{"formula": "aqueous equilibrium HBr ⇌ Br⁻ + H⁺", "xc": "ωB97M-V/C-PCM//B3LYP-D4 with no outer waters and a literature proton hydration energy", "remark": "the same calculation in ωB97M-V/SMD missed its lab check", "acid dissociation constant (pKa) at 25 °C": -9.6}
{"formula": "aqueous protolysis reaction [Ti(OH)(H₂O)₅]³⁺ ⇄ [TiO(H₂O)₅]²⁺ + H⁺", "xc": "PBE0-D3(BJ)/SMD//B3LYP-D4 with no outer waters and a literature proton hydration energy", "remark": "the same calculation in ωB97M-V/SMD missed its lab check; the method's mean absolute error on like measurements is 4.1 log units", "acid dissociation constant (pKa) at 25 °C": -15.2}
{"formula": "conversion of [MoOF(OH)₂(H₂O)₂] to [MoOF(OH)₃]⁻ in water by H⁺ dissociation coupled with H₂O elimination", "xc": "r2SCAN-D4/SMD//B3LYP-D4 with 12 explicit outer waters", "remark": "the same calculation in ωB97M-V/SMD missed its lab check; the method's mean absolute error on like measurements is 2.6 log units", "acid dissociation constant (pKa) at 25 °C": 6.0}
{"formula": "aqueous-phase conversion of [Ru(OH)(H₂O)₅]⁺ to [Ru(OH)₂(H₂O)₄] with release of H⁺", "xc": "ωB97M-V/SMD//B3LYP-D4 with no outer waters and a literature proton hydration energy", "remark": "this method missed its lab check; the method's mean absolute error on like measurements is 4.1 log units", "acid dissociation constant (pKa) at 25 °C": 13.1, "ΔG°_rxn(25 °C) [kJ mol⁻¹]": 74.9}
{"formula": "H⁺ release from aqueous [Co(C₂HO₄)(H₂O)₅]⁺ with elimination of H₂O to form dissolved [Co(C₂O₄)(H₂O)₄]", "case": "ligand, in any protonation state: oxalate", "xc": "PBE0-D3(BJ)/SMD//B3LYP-D4 with 12 explicit outer waters", "remark": "the same calculation in ωB97M-V/SMD missed its lab check; the method's mean absolute error on like measurements is 2.2 log units", "acid dissociation constant (pKa) at 25 °C": -2.8}
{"formula": "dissociation of aqueous [Cu(OH)₃(H₂O)] into H⁺ and [Cu(OH)₄]⁻", "xc": "r2SCAN-D4/SMD//B3LYP-D4 with 12 explicit outer waters", "remark": "the same calculation in ωB97M-V/SMD missed its lab check; the method's mean absolute error on like measurements is 2.6 log units", "acid dissociation constant (pKa) at 25 °C": 3.5}
{"formula": "aqueous equilibrium [Ce(H2O)9]⁴⁺ ⇌ [Ce(OH)(H2O)7]³⁺ + H2O + H⁺", "xc": "ωB97M-V/SMD//B3LYP-D4 with 12 explicit outer waters", "remark": "this method missed its lab check; the method's mean absolute error on like measurements is 1.6 log units", "acid dissociation constant (pKa) at 25 °C": 0.6, "ΔG°_rxn(25 °C) [kJ mol⁻¹]": 3.4}
{"formula": "[Cr(H₂PO₄)(H₂O)₅]²⁺(aq) ⇌ [Cr(HPO₄)(H₂O)₅]⁺(aq) + H⁺(aq)", "case": "ligand, in any protonation state: phosphate", "xc": "ωB97M-V/C-PCM//B3LYP-D4 with no outer waters and a literature proton hydration energy", "remark": "the same calculation in ωB97M-V/SMD missed its lab check", "acid dissociation constant (pKa) at 25 °C": -5.2}
{"formula": "the aqueous equilibrium [Pd(C6H5N3)(H2O)3]²⁺ ⇌ [Pd(C6H4N3)(H2O)3]⁺ + H⁺", "case": "ligand, in any protonation state: benzotriazole", "xc": "PBE0-D3(BJ)/SMD//B3LYP-D4 with 12 explicit outer waters", "remark": "the same calculation in ωB97M-V/SMD missed its lab check; the method's mean absolute error on like measurements is 2.2 log units", "acid dissociation constant (pKa) at 25 °C": 2.2}
{"formula": "the aqueous equilibrium C6H19N4⁺ ⇌ C6H18N4 + H⁺", "case": "ligand, in any protonation state: triethylenetetramine", "xc": "ωB97M-V/SMD//B3LYP-D4 with no outer waters and a literature proton hydration energy", "remark": "this method missed its lab check; the method's mean absolute error on like measurements is 3.0 log units", "acid dissociation constant (pKa) at 25 °C": 9.0, "ΔG°_rxn(25 °C) [kJ mol⁻¹]": 51.6}
{"formula": "aqueous-phase conversion of [CdCl(H₂O)₅]⁺ to [CdCl(OH)(H₂O)₄] with release of H⁺", "xc": "PBE0-D3(BJ)/SMD//B3LYP-D4 with 12 explicit outer waters", "remark": "the same calculation in ωB97M-V/SMD missed its lab check; the method's mean absolute error on like measurements is 2.2 log units", "acid dissociation constant (pKa) at 25 °C": 10.6}
{"formula": "aqueous-phase conversion of [Y(OH)₂(H₂O)₅]⁺ to [Y(OH)₃(H₂O)₄] with release of H⁺", "xc": "ωB97M-V/SMD//B3LYP-D4 with no outer waters and a literature proton hydration energy", "remark": "this method missed its lab check; the method's mean absolute error on like measurements is 4.1 log units", "acid dissociation constant (pKa) at 25 °C": 11.9, "ΔG°_rxn(25 °C) [kJ mol⁻¹]": 67.9}